First-principles data

Q: What does HSE06 hybrid DFT give for MgZnC$_4$N$_4$S$_4$ (I$\bar{4}$)?
A: The theoretical lowest direct bandgap is 5.472 eV.

Q: What does HISS give for In$_4$Al$_3$As$_2$Sb$_5$ (R3m)?
A: The theoretical lowest direct bandgap is 0.470 eV.